Computed values

w-AlN, titanium–silicon defect pair (Ti_Al–Si_Al), charge +1, spin 1/2, about C1 symmetry, nucleus: Al with 4 N at 1.86 to 1.95 Å, 3.15 Å from the atom with the most spin; HSE06 (remark: the isotropic part lacks core polarization); ²⁷Al isotropic hyperfine coupling constant 8.53 MHz; ²⁷Al anisotropic hyperfine constant b (A∥ = a + 2b) 0.94 MHz